With r²SCAN, harmonic, we obtain for FeCoAl [P3m1] a highest lattice vibrational frequency from the r2SCAN meta-GGA of 398 1/cm, a r2SCAN frequency of the softest cell-doubling mode (imaginary shown as negative) of 71 1/cm, a ratio of the frequencies just above and just below the lowest phonon gap in r2SCAN (1 for a gapless spectrum) of 1.14 and a harmonic ρc_v(298 K) from r2SCAN of 3.15 MJ/(m³·K).